Simulation summary

Compound	System	Functional	Remark	Mean reaction energy per molecule [eV]	Reaction energy of putting back the most weakly held molecule [eV]
bare Cu(111) slab	full inhibitor layer of trimethoxy(propyl)silane (bound by Si(nPr)(OMe)3 → SiC6H15O3* + ½ H2), surface cell area 1.48 nm², 2.0 molecules nm⁻²	rev-vdW-DF2//r2SCAN+rVV10	r2SCAN+rVV10 missed its lab check on layers' densities and losses; the full layer is bonded otherwise than a lone molecule; the full layer is unfavourable at 200 °C and 100 Pa; this layer may not form	0.12	0.18
a-Si3N4 with 4.3 F/nm² and 4.3 NH/nm²	full inhibitor layer of butanethiol (bound by BuSH → C4H9S* + H*, opening a bond of the surface), surface cell area 1.16 nm², 1.7 molecules nm⁻²	optB88-vdW//r2SCAN+rVV10	r2SCAN+rVV10 missed its lab check on layers' densities and losses; one patch of a glass that a learned potential made; sensitive to the site; the slab has a lower form; this layer may not form	-1.40	-1.18
bare Ru(0001) slab	full inhibitor layer of trimethylamine (bound by NMe3 → C3H8N* + ½ H2), surface cell area 1.57 nm², 3.2 molecules nm⁻²	RPBE//r2SCAN+rVV10	r2SCAN+rVV10 missed its lab check on layers' densities and losses	0.69	1.29
a-Al2O3 with a surface OH coverage of 7.2 per nm²	full inhibitor layer of trimethoxy(phenyl)silane (bound by SiPh(OMe)3 + H* → SiC8H11O2* + CH4O), surface cell area 1.11 nm², 2.7 molecules nm⁻²	ωB97M-V//r2SCAN+rVV10	r2SCAN+rVV10 missed its lab check on layers' densities and losses; one patch of a glass that a learned potential made; sensitive to the site; the full layer is bonded otherwise than a lone molecule; the slab has a lower form	-0.97	-0.94